Computed values

| crystal | symmetry | method | avg. Bader vol. (Zr) [Å3] | avg. Bader vol. (As) [Å3] | avg. Bader vol. (H) [Å3] |
|---|---|---|---|---|---|
| ZrAsH | P-6m2 | r²SCAN | 12.8 | 23.1 | 5.9 |